Simulation summary

[a dielectric-dependent hybrid + spin-orbit coupling] β-Ga2O3/β-Al0.5In0.5GaO3 on β-Al0.5In0.5GaO3(001) (remark: this method failed a lab check: barrier for holes): hole barrier from the first layer into the second = -0.122 eV
[a dielectric-dependent hybrid + spin-orbit coupling] junction between β-(AlxGa1−x)2O3 (x = 0.375) and β-AlInxGa1−xO3 (x = 0.25), pseudomorphic on β-Ga2O3(001) (remark: this method failed a lab check: barrier for holes): hole barrier from the first layer into the second = 0.0961 eV
[HSE06 + spin-orbit coupling] junction between InxGa1−xN (x = 0.125) and AlxGa1−xN (x = 0.375), pseudomorphic on In0.3125Al0.6875N(0001) (remark: this method failed a lab check: barrier for holes): hole barrier from the first layer into the second = 0.199 eV
[a dielectric-dependent hybrid + spin-orbit coupling] junction between NaNbO3 and BaSnxTi1−xO3 (x = 0.75), pseudomorphic on KNbO3(001): hole barrier from the first layer into the second = 0.567 eV, theoretical first layer's gap = 3.13 eV, theoretical second layer's gap = 4.71 eV
[HSE06 + spin-orbit coupling] AlN/Al0.875Ga0.125N on GaN(0001) (remark: this method failed a lab check: barrier for holes): hole barrier from the first layer into the second = -0.00771 eV
[a dielectric-dependent hybrid + spin-orbit coupling] Ba0.5Sr0.5TiO3/YInO3 on YInO3(001): hole barrier from the first layer into the second = 0.316 eV, theoretical first layer's gap = 3.19 eV, theoretical second layer's gap = 4.80 eV
[HSE06 + spin-orbit coupling] junction between Ge and Al0.8125Ga0.1875As0.4375P0.5625, pseudomorphic on Ge(110): hole barrier from the first layer into the second = 1.30 eV, theoretical first layer's gap = 0.716 eV, theoretical second layer's gap = 1.99 eV
[HSE06 + spin-orbit coupling] junction between Ge and AlxGa1−xAs (x = 0.5625), pseudomorphic on Ge(110): hole barrier from the first layer into the second = 0.949 eV, theoretical first layer's gap = 0.716 eV, theoretical second layer's gap = 1.94 eV
[HSE06 + spin-orbit coupling] junction between Ge and In0.0625Al0.25Ga0.6875As0.75P0.25, pseudomorphic on Ge(110): hole barrier from the first layer into the second = 0.854 eV, theoretical first layer's gap = 0.716 eV, theoretical second layer's gap = 1.76 eV
[a dielectric-dependent hybrid + spin-orbit coupling] β-AlGaO3/β-Al0.5Ga1.5O3 on β-Ga2O3(−201) (remark: this method failed a lab check: barrier for holes): hole barrier from the first layer into the second = -0.153 eV
[HSE06 + spin-orbit coupling] junction between InxAl1−xP (x = 0.4375) and InxGa1−xP (x = 0.4375), pseudomorphic on AlAs(001): hole barrier from the first layer into the second = -0.328 eV, theoretical second layer's gap = 1.92 eV
[a dielectric-dependent hybrid + spin-orbit coupling] CaHf0.5Sn0.5O3/CaSnO3 on SrTiO3(001): hole barrier from the first layer into the second = 0.137 eV, theoretical first layer's gap = 7.04 eV, theoretical second layer's gap = 5.19 eV
[a dielectric-dependent hybrid + spin-orbit coupling] junction between KNbO3 and BaTiO3, pseudomorphic on BaHf0.5Ti0.5O3(001): hole barrier from the first layer into the second = 0.00131 eV, theoretical first layer's gap = 2.73 eV, theoretical second layer's gap = 3.04 eV
[a dielectric-dependent hybrid + spin-orbit coupling] junction between YScO3 and LaScO3, pseudomorphic on BiScO3(001): hole barrier from the first layer into the second = 0.0769 eV, theoretical first layer's gap = 6.38 eV, theoretical second layer's gap = 6.18 eV
[HSE06 + spin-orbit coupling] junction between AlxGa1−xN (x = 0.1875) and InxAl1−xN (x = 0.1875), pseudomorphic on GaN(10−10) (remark: this method failed a lab check: barrier for holes): hole barrier from the first layer into the second = 0.0449 eV
[HSE06 + spin-orbit coupling] junction between In0.9375Al0.0625As0.875Sb0.125 and In0.3125Al0.375Ga0.3125As0.6875Sb0.3125, pseudomorphic on In0.3125Al0.375Ga0.3125As0.6875Sb0.3125(001): hole barrier from the first layer into the second = 0.131 eV, theoretical first layer's gap = 0.257 eV
[a dielectric-dependent hybrid + spin-orbit coupling] junction between β-AlGaO3 and β-Ga2O3, pseudomorphic on β-Ga2O3(−201) (remark: this method failed a lab check: barrier for holes): hole barrier from the first layer into the second = -0.154 eV
[HSE06 + spin-orbit coupling] junction between Hg0.125Zn0.8125Mg0.0625Te and AlxGa1−xSb (x = 0.625), pseudomorphic on GaSb(110): hole barrier from the first layer into the second = -0.454 eV, theoretical first layer's gap = 1.62 eV, theoretical second layer's gap = 1.26 eV
[a dielectric-dependent hybrid + spin-orbit coupling] junction between β-AlxIn1−xGaO3 (x = 0.75) and β-Ga2O3, pseudomorphic on β-Al0.75In0.25GaO3(001) (remark: this method failed a lab check: barrier for holes): hole barrier from the first layer into the second = -0.0292 eV
[a dielectric-dependent hybrid + spin-orbit coupling] junction between BiScO3 and LaScO3, pseudomorphic on BiScO3(001): hole barrier from the first layer into the second = 0.870 eV, theoretical first layer's gap = 3.49 eV, theoretical second layer's gap = 6.18 eV
[HSE06 + spin-orbit coupling] junction between Ge and Al0.25Ga0.75As0.75P0.25, pseudomorphic on Ge(110): hole barrier from the first layer into the second = 0.825 eV, theoretical first layer's gap = 0.716 eV, theoretical second layer's gap = 1.77 eV
[a dielectric-dependent hybrid + spin-orbit coupling] junction between PbZrxSn1−xO3 (x = 0.75) and BaxSr1−xHfO3 (x = 0.5), pseudomorphic on SrHf0.75Ti0.25O3(001): hole barrier from the first layer into the second = 1.15 eV, theoretical first layer's gap = 3.04 eV, theoretical second layer's gap = 6.00 eV
[a dielectric-dependent hybrid + spin-orbit coupling] junction between β-AlGaO3 and β-(AlxGa1−x)2O3 (x = 0.125), pseudomorphic on β-AlGaO3(010) (remark: this method failed a lab check: barrier for holes): hole barrier from the first layer into the second = -0.0451 eV
[HSE06 + spin-orbit coupling] Al0.1875Ga0.8125N/In0.1875Al0.0625Ga0.75N on Al0.1875Ga0.8125N(10−10) (remark: this method failed a lab check: barrier for holes): hole barrier from the first layer into the second = -0.279 eV